Relaxed structures from a DFT study of As on Se's site at the Se core of the 30° Shockley partial in ZnSe (F-43m)

They can include metastable forms and reference structures, such as a clean host or a free molecule. Learned potentials proposed many of the starting structures, and made any amorphous part.

The defect in the dipole's cell (AsSe287Zn288), relaxed in r2SCAN:
576
Lattice="21.4935 -19.6491 0.9503 20.2659 19.6491 -1.1305 0 0 16.0278" pbc="T T T"
Zn 27.239 10.249 -0.554
Se 11.011 9.387 -0.507
Se 27.232 12.676 -0.535
Se 15.713 6.131 -0.351
Zn 24.964 6.971 -0.42
Se 17.996 9.396 -0.373
Se 24.939 9.409 -0.449
Zn 13.334 10.195 -0.42
Zn 20.309 10.216 -0.383
Se 13.353 12.666 -0.427
Se 20.309 12.667 -0.371
Zn 15.681 13.471 -0.365
Zn 22.623 13.501 -0.42
Se 22.654 15.947 -0.363
Zn 15.786 3.675 -0.26
Zn 22.737 3.685 -0.257
Se 22.672 6.131 -0.347
Zn 18.025 6.941 -0.331
Zn 18.062 16.766 -0.286
Se 20.448 2.855 -0.223
Se 25.246 -0.429 -0.057
Zn 13.7 0.413 -0.058
Zn 20.61 0.408 -0.065
Zn 27.494 0.459 -0.085
Se 11.436 -0.419 0.018
Se 18.319 -0.41 -0.041
Se 16.146 -3.673 0.142
Se 23.114 -3.687 0.107
Zn 18.446 -2.86 0.091
Zn 25.426 -2.888 0.136
Se 30.199 -3.632 0.242
Zn 11.506 -2.863 0.207
Se 27.863 -6.958 0.271
Zn 30.183 -6.132 0.343
Zn 9.283 -6.172 0.428
Se 9.252 -3.759 0.39
Zn 32.55 -2.913 0.573
Se 37.222 -3.714 0.651
Zn 4.704 -2.834 0.67
Se 4.787 -0.392 0.734
Se 32.768 -0.417 0.842
Se 39.676 -0.422 0.799
Zn 37.401 0.423 0.846
Zn 2.531 0.426 0.883
Se 37.586 2.873 1.047
Zn 5.161 3.634 1.215
Zn 33.085 3.798 1.191
Se 33.071 6.216 1.254
Zn 30.741 0.67 1.4
Se 30.758 3.038 1.445
Zn 28.417 7.034 1.441
Se 28.409 9.46 1.441
Zn 7.525 6.896 1.457
Zn 26.072 13.506 1.476
Se 9.955 2.817 1.571
Se 12.208 6.121 1.583
Se 26.138 6.161 1.58
Zn 14.527 6.931 1.641
Se 14.51 9.394 1.591
Se 21.47 9.398 1.619
Zn 16.83 10.205 1.628
Zn 23.775 10.229 1.56
Se 16.842 12.665 1.636
Se 23.766 12.67 1.574
Zn 19.164 13.487 1.639
Zn 12.259 3.657 1.671
Zn 26.169 3.724 1.662
Se 19.198 6.127 1.68
Zn 21.501 6.95 1.655
Se 19.21 15.943 1.702
Zn 21.536 16.782 1.657
Se 8.038 -0.554 1.76
Se 16.968 2.861 1.764
Se 23.905 2.856 1.754
Zn 19.27 3.676 1.769
Se 28.71 -0.411 1.943
Zn 17.129 0.413 1.942
Zn 24.066 0.411 1.928
Se 14.836 -0.403 1.983
Se 21.781 -0.421 1.951
Zn 10.203 0.378 2.005
Se 24.277 -16.773 2.109
Zn 19.646 -15.94 2.131
Se 19.619 -3.679 2.102
Zn 21.926 -2.873 2.096
Zn 14.957 -2.849 2.131
Se 19.706 -13.488 2.205
Zn 22.032 -12.674 2.203
Se 22.044 -10.217 2.219
Zn 17.414 -9.382 2.24
Se 24.355 -6.954 2.207
Se 17.376 -6.936 2.217
Zn 19.687 -6.13 2.183
Se 12.662 -3.668 2.234
Se 26.636 -3.684 2.16
Zn 28.959 -2.898 2.204
Se 26.68 -13.539 2.26
Zn 15.124 -12.628 2.278
Se 15.1 -10.191 2.307
Zn 24.37 -9.419 2.25
Zn 26.676 -6.159 2.26
Zn 12.723 -6.108 2.303
Se 29.025 -10.27 2.355
Zn 10.453 -9.369 2.442
Zn 31.34 -9.438 2.432
Se 31.352 -6.954 2.367
Zn 8.102 -2.848 2.406
Se 10.423 -6.937 2.454
Zn 33.686 -6.175 2.522
Se 33.731 -3.697 2.579
Se 5.807 -3.714 2.655
Zn 36.082 -2.897 2.66
Se 36.233 -0.43 2.837
Zn 6.088 0.383 2.782
Zn 40.872 0.422 2.799
Se 1.397 -0.409 2.904
Zn 33.987 0.463 2.867
Zn 36.481 3.724 3.064
Se 6.337 2.825 3.237
Se 34.158 2.891 3.17
Zn 31.911 7.039 3.268
Se 29.595 6.241 3.431
Zn 8.701 3.581 3.51
Zn 29.56 3.831 3.462
Se 8.692 6.071 3.486
Se 11.012 9.387 3.501
Zn 27.239 10.268 3.453
Se 27.222 12.699 3.474
Zn 11.011 6.908 3.57
Zn 24.964 6.978 3.586
Se 17.995 9.394 3.634
Se 24.94 9.418 3.558
Zn 13.336 10.196 3.586
Zn 20.309 10.218 3.624
Se 13.357 12.666 3.58
Se 20.314 12.67 3.637
Zn 15.686 13.472 3.64
Zn 22.629 13.504 3.589
Se 13.46 2.857 3.709
Se 27.34 2.89 3.669
Zn 22.735 3.687 3.749
Se 15.707 6.125 3.657
Se 22.672 6.134 3.66
Zn 18.02 6.939 3.676
Se 22.664 15.953 3.65
Zn 18.076 16.767 3.716
Se 20.446 2.855 3.784
Zn 15.771 3.668 3.75
Se 25.248 -0.428 3.947
Zn 20.6 0.407 3.937
Zn 27.495 0.462 3.92
Se 18.307 -0.412 3.953
Zn 13.632 0.41 3.969
Se 20.788 -16.773 4.121
Zn 23.129 -15.954 4.114
Se 16.132 -3.672 4.136
Se 23.116 -3.688 4.111
Zn 18.434 -2.861 4.092
Zn 25.428 -2.887 4.141
Se 11.341 -0.41 4.061
Se 23.185 -13.495 4.202
Zn 18.57 -12.661 4.216
Se 18.569 -10.211 4.237
Zn 20.887 -9.402 4.222
Se 20.86 -6.947 4.188
Zn 16.202 -6.117 4.216
Zn 23.176 -6.148 4.201
Se 30.2 -3.632 4.25
Zn 11.482 -2.852 4.236
Se 16.251 -13.481 4.267
Zn 25.522 -12.701 4.251
Se 25.536 -10.233 4.26
Zn 13.935 -9.368 4.314
Zn 27.866 -9.438 4.344
Se 27.864 -6.957 4.279
Se 13.895 -6.929 4.299
Se 11.623 -10.181 4.427
Zn 30.184 -6.131 4.351
Zn 9.251 -6.088 4.459
Se 9.189 -3.651 4.458
Zn 32.55 -2.913 4.579
Se 37.233 -3.712 4.657
Zn 4.723 -2.862 4.692
Se 4.881 -0.409 4.785
Se 32.765 -0.417 4.846
Se 39.702 -0.42 4.791
Zn 37.421 0.422 4.847
Zn 2.595 0.421 4.902
Se 37.594 2.871 5.053
Zn 5.145 3.669 5.214
Zn 33.086 3.796 5.191
Se 33.072 6.213 5.245
Zn 30.738 0.67 5.403
Se 30.758 3.037 5.448
Zn 28.417 7.036 5.446
Se 28.408 9.462 5.444
Zn 7.527 6.897 5.472
Zn 26.071 13.501 5.498
Se 9.919 2.8 5.579
Se 12.198 6.106 5.593
Se 26.138 6.162 5.585
Zn 14.517 6.922 5.649
Se 14.506 9.387 5.598
Se 21.468 9.397 5.626
Zn 16.826 10.201 5.635
Zn 23.773 10.229 5.569
Se 16.841 12.662 5.643
Se 23.764 12.671 5.588
Zn 19.163 13.487 5.646
Zn 12.236 3.637 5.685
Zn 26.169 3.725 5.667
Se 19.194 6.125 5.686
Zn 21.498 6.949 5.661
Se 19.212 15.943 5.71
Zn 21.538 16.784 5.671
Se 16.962 2.858 5.771
Se 23.906 2.855 5.759
Zn 19.265 3.674 5.775
Se 21.783 -0.423 5.948
Se 28.708 -0.412 5.949
Zn 17.123 0.409 5.938
Zn 24.067 0.41 5.931
Se 14.83 -0.409 5.976
Zn 10.119 0.364 6.049
Se 24.282 -16.775 6.115
Zn 19.656 -15.945 6.134
Se 19.62 -3.681 6.099
Zn 14.951 -2.855 6.132
Zn 21.926 -2.875 6.098
Se 19.71 -13.491 6.211
Zn 22.037 -12.678 6.207
Se 22.046 -10.22 6.226
Zn 17.415 -9.384 6.242
Se 24.354 -6.956 6.214
Se 17.377 -6.939 6.213
Zn 19.688 -6.131 6.185
Se 12.656 -3.673 6.239
Se 26.636 -3.684 6.167
Zn 28.959 -2.898 6.211
Se 26.676 -13.515 6.263
Zn 15.125 -12.631 6.279
Se 15.101 -10.194 6.302
Zn 24.371 -9.421 6.257
Zn 26.675 -6.159 6.267
Zn 12.723 -6.113 6.305
Se 29.025 -10.269 6.365
Zn 10.45 -9.363 6.436
Zn 31.341 -9.439 6.441
Se 31.352 -6.955 6.374
Se 10.417 -6.929 6.446
Zn 33.687 -6.176 6.528
Zn 8.093 -2.84 6.534
Se 33.732 -3.697 6.584
Se 5.805 -3.717 6.692
Zn 36.082 -2.897 6.661
Se 36.233 -0.429 6.83
Zn 6.006 0.423 6.826
Zn 40.884 0.42 6.798
Se 1.415 -0.407 6.907
Zn 33.986 0.464 6.867
Se 8.157 -0.52 7.072
Zn 36.481 3.724 7.066
Se 6.288 2.859 7.242
Se 34.157 2.893 7.173
Zn 31.914 7.017 7.262
Se 29.594 6.234 7.434
Zn 8.666 3.552 7.522
Zn 29.558 3.824 7.466
Se 8.685 6.05 7.499
Se 11.008 9.376 7.509
Zn 27.239 10.252 7.463
Se 27.229 12.681 7.486
Zn 11.002 6.896 7.58
Zn 24.964 6.973 7.592
Se 17.991 9.391 7.641
Se 24.938 9.411 7.565
Zn 13.331 10.188 7.593
Zn 20.305 10.214 7.632
Se 13.352 12.66 7.586
Se 20.308 12.667 7.646
Zn 15.68 13.469 7.646
Zn 22.622 13.5 7.602
Se 13.458 2.841 7.717
Se 27.338 2.886 7.674
Se 15.702 6.121 7.664
Se 22.672 6.131 7.665
Zn 18.016 6.936 7.683
Se 22.655 15.95 7.668
Zn 18.064 16.766 7.718
Se 20.449 2.854 7.787
Zn 15.766 3.665 7.757
Zn 22.737 3.686 7.754
Se 18.323 -0.414 7.942
Zn 20.612 0.406 7.935
Zn 27.493 0.459 7.926
Se 25.245 -0.43 7.953
Zn 13.682 0.393 7.994
Se 20.79 -16.775 8.13
Zn 23.129 -15.957 8.124
Se 16.145 -3.68 8.127
Se 23.113 -3.689 8.117
Zn 18.443 -2.863 8.091
Zn 25.426 -2.889 8.148
Se 11.417 -0.429 8.11
Se 23.185 -13.498 8.209
Zn 18.569 -12.66 8.219
Se 18.566 -10.21 8.243
Zn 20.885 -9.402 8.227
Se 20.857 -6.947 8.194
Zn 16.209 -6.125 8.215
Zn 23.174 -6.149 8.207
Se 16.248 -13.48 8.272
Zn 25.519 -12.701 8.265
Se 25.534 -10.233 8.27
Zn 13.94 -9.383 8.312
Se 27.863 -6.956 8.286
Se 13.905 -6.946 8.289
Se 30.2 -3.632 8.256
Zn 11.509 -2.862 8.269
Se 11.631 -10.206 8.406
Zn 27.864 -9.437 8.352
Zn 30.183 -6.131 8.357
Zn 9.277 -6.154 8.493
Se 9.237 -3.733 8.533
Zn 32.55 -2.912 8.584
Se 37.224 -3.716 8.661
Zn 4.708 -2.856 8.72
Se 32.766 -0.416 8.85
Se 39.683 -0.421 8.777
Zn 37.406 0.424 8.843
Se 4.823 -0.403 8.853
Zn 2.545 0.42 8.951
Se 37.588 2.873 9.059
Zn 5.127 3.667 9.247
Zn 33.085 3.794 9.197
Se 33.069 6.212 9.253
Zn 30.738 0.667 9.408
Se 28.409 9.439 9.45
Se 30.757 3.034 9.454
Zn 7.521 6.896 9.478
Zn 28.415 7.016 9.453
Zn 26.071 13.477 9.506
Se 9.895 2.739 9.597
Se 12.187 6.081 9.6
Se 26.134 6.152 9.591
Se 14.498 9.376 9.605
Se 21.465 9.394 9.632
Zn 16.818 10.194 9.642
Zn 23.771 10.22 9.576
Se 16.831 12.655 9.649
Se 23.76 12.661 9.595
Zn 12.221 3.606 9.69
Zn 26.168 3.717 9.674
Se 19.197 6.127 9.691
Zn 14.507 6.909 9.656
Zn 21.501 6.947 9.667
Zn 19.151 13.48 9.653
Se 19.188 15.935 9.716
Zn 21.508 16.777 9.68
Se 16.977 2.86 9.771
Se 23.904 2.852 9.765
Zn 19.276 3.678 9.779
Zn 17.184 0.415 9.941
Zn 24.066 0.407 9.939
Se 14.913 -0.422 9.971
Se 21.782 -0.423 9.956
Se 28.707 -0.413 9.955
Se 24.264 -16.775 10.136
Zn 19.649 -15.941 10.138
Se 19.619 -3.68 10.106
Zn 14.994 -2.869 10.137
Zn 21.926 -2.875 10.105
Zn 10.207 0.33 10.137
Se 19.706 -13.489 10.216
Zn 22.033 -12.676 10.212
Se 22.043 -10.218 10.233
Zn 17.412 -9.384 10.249
Se 24.352 -6.956 10.222
Se 17.375 -6.939 10.222
Zn 19.686 -6.131 10.192
Se 12.716 -3.716 10.233
Se 26.634 -3.684 10.174
Zn 28.958 -2.9 10.217
Se 26.67 -13.518 10.28
Zn 15.123 -12.632 10.285
Se 15.098 -10.196 10.311
Zn 24.368 -9.421 10.267
Zn 12.751 -6.151 10.309
Zn 26.674 -6.159 10.274
Se 29.023 -10.271 10.371
Zn 10.47 -9.446 10.432
Zn 31.338 -9.441 10.446
Se 10.468 -7.028 10.433
Se 31.35 -6.957 10.38
Zn 33.684 -6.177 10.534
Se 33.728 -3.698 10.59
Zn 8.119 -2.995 10.603
Se 5.794 -3.739 10.708
Zn 36.078 -2.896 10.668
Se 36.23 -0.428 10.835
Zn 40.817 0.428 10.799
Se 1.328 -0.414 10.91
Zn 5.862 0.405 10.926
Zn 33.983 0.465 10.874
Zn 36.477 3.726 11.074
Se 34.153 2.894 11.182
Se 8.067 -0.598 11.291
Se 6.297 2.83 11.256
Zn 31.917 7.007 11.279
Se 29.594 6.228 11.444
Zn 8.692 3.558 11.549
Zn 29.559 3.819 11.475
Se 8.683 6.051 11.501
Se 11.007 9.378 11.513
Zn 27.235 10.228 11.468
Se 27.23 12.653 11.49
Zn 11.003 6.897 11.583
Zn 24.962 6.963 11.6
Se 17.99 9.391 11.648
Se 24.934 9.4 11.572
Zn 13.33 10.189 11.599
Zn 20.303 10.209 11.638
Se 13.349 12.66 11.592
Zn 22.611 13.485 11.608
Se 13.482 2.849 11.715
Se 27.337 2.883 11.683
Se 15.709 6.126 11.669
Se 22.67 6.127 11.673
Zn 18.021 6.937 11.688
Se 20.298 12.659 11.651
Zn 15.677 13.468 11.653
Se 22.622 15.929 11.669
Zn 18.054 16.766 11.729
Se 20.451 2.854 11.795
Zn 15.787 3.673 11.756
Zn 22.738 3.683 11.762
Zn 27.492 0.456 11.934
Se 18.333 -0.412 11.967
Se 25.243 -0.43 11.962
Zn 13.781 0.413 11.959
Zn 20.62 0.407 11.951
Se 20.772 -16.771 12.139
Zn 23.112 -15.947 12.14
Se 23.111 -3.688 12.125
Zn 18.453 -2.862 12.105
Se 11.546 -0.47 12.052
Se 23.178 -13.491 12.217
Zn 18.566 -12.658 12.226
Zn 20.882 -9.4 12.234
Se 20.854 -6.945 12.202
Zn 16.214 -6.126 12.23
Zn 23.172 -6.148 12.215
Se 16.157 -3.681 12.15
Zn 11.566 -2.915 12.246
Zn 25.424 -2.889 12.155
Se 16.245 -13.478 12.281
Zn 25.516 -12.703 12.282
Se 18.562 -10.208 12.251
Se 25.533 -10.235 12.28
Zn 13.94 -9.388 12.327
Se 13.912 -6.951 12.313
Se 27.862 -6.958 12.293
Se 30.199 -3.632 12.263
Se 11.633 -10.219 12.435
Zn 27.862 -9.439 12.36
Zn 30.183 -6.132 12.364
Zn 9.308 -6.303 12.46
Se 9.349 -3.905 12.469
Zn 32.55 -2.912 12.592
Se 37.216 -3.716 12.669
Zn 4.667 -2.88 12.732
Se 39.666 -0.42 12.798
Se 4.644 -0.434 12.854
Se 32.768 -0.416 12.86
Zn 2.418 0.445 12.948
Zn 37.392 0.424 12.857
Se 37.58 2.874 13.068
Zn 33.084 3.795 13.21
Zn 5.142 3.641 13.269
Se 33.069 6.213 13.273
Zn 30.74 0.666 13.419
Se 30.757 3.034 13.464
Zn 7.521 6.891 13.486
Zn 28.416 7.017 13.462
Se 28.41 9.439 13.461
Zn 26.069 13.484 13.506
Se 9.978 2.817 13.586
Se 12.212 6.125 13.603
Se 26.135 6.152 13.601
Se 14.507 9.394 13.611
Se 21.466 9.393 13.639
Zn 16.827 10.203 13.649
Zn 23.772 10.218 13.583
Se 23.761 12.657 13.597
Zn 12.277 3.664 13.691
Zn 26.168 3.717 13.683
Se 19.198 6.128 13.698
Zn 14.529 6.934 13.662
Zn 21.501 6.947 13.675
Se 16.833 12.661 13.657
Zn 19.153 13.482 13.661
Se 19.184 15.936 13.724
Zn 21.504 16.774 13.687
As 8.142 -0.602 13.822
Se 16.977 2.863 13.781
Se 23.904 2.852 13.775
Zn 19.276 3.678 13.787
Zn 24.067 0.408 13.95
Se 14.896 -0.412 13.998
Se 21.782 -0.422 13.973
Se 28.707 -0.413 13.963
Zn 10.31 0.372 13.996
Zn 17.173 0.417 13.962
Se 24.255 -16.768 14.142
Zn 19.64 -15.937 14.15
Se 19.62 -3.678 14.123
Zn 21.927 -2.874 14.117
Se 19.702 -13.485 14.225
Zn 22.029 -12.673 14.223
Se 22.041 -10.215 14.24
Se 24.352 -6.955 14.229
Se 17.376 -6.937 14.238
Zn 19.687 -6.13 14.203
Se 26.634 -3.684 14.181
Zn 14.995 -2.859 14.152
Zn 28.958 -2.899 14.225
Se 26.672 -13.536 14.289
Zn 15.122 -12.631 14.298
Se 15.097 -10.194 14.328
Zn 17.412 -9.383 14.261
Zn 24.368 -9.42 14.275
Zn 26.674 -6.159 14.281
Zn 12.747 -6.14 14.324
Se 12.715 -3.702 14.263
Se 29.023 -10.275 14.377
Se 31.35 -6.957 14.387
Zn 8.144 -2.944 14.392
Zn 10.471 -9.44 14.462
Zn 31.338 -9.441 14.452
Se 10.466 -7.021 14.473
Zn 33.684 -6.177 14.542
Se 33.728 -3.698 14.599
Se 5.815 -3.742 14.687
Zn 36.078 -2.897 14.679
Zn 6.079 0.35 14.754
Zn 40.804 0.43 14.824
Se 1.307 -0.418 14.941
Se 36.231 -0.428 14.853
Zn 33.984 0.465 14.887
Zn 36.476 3.726 15.085
Se 34.154 2.894 15.193
Se 6.345 2.803 15.258
Zn 31.914 7.021 15.296
Zn 8.713 3.56 15.531
Zn 29.56 3.824 15.484
Se 8.695 6.058 15.505
Se 29.595 6.234 15.455
Zn 11.009 6.908 15.59
Se 13.481 2.861 15.726
Se 27.339 2.886 15.692
Se 20.771 -16.769 16.146
Zn 23.112 -15.946 16.148
Se 23.179 -13.489 16.225
Zn 18.567 -12.658 16.237
Zn 20.883 -9.4 16.243
Se 20.857 -6.945 16.211
Zn 16.208 -6.119 16.243
Zn 23.174 -6.146 16.223
Se 16.246 -13.478 16.291
Zn 25.52 -12.706 16.286
Se 18.565 -10.208 16.26
Se 25.535 -10.237 16.284
Zn 13.938 -9.376 16.341
Se 13.904 -6.938 16.333
Zn 27.864 -9.438 16.365
Se 11.63 -10.202 16.465
